Compound, Symmetry, Theory, Remark, WMoTe₄–WZrTe₄ mixing energy (Pmn21 endmembers as reference) [meV atom⁻¹]
MoZrW₂Te₈, "Pm, #6", SevenNet-0 (machine-learned potential), doubtful: it includes the strain energy of another functional's geometry, 11.26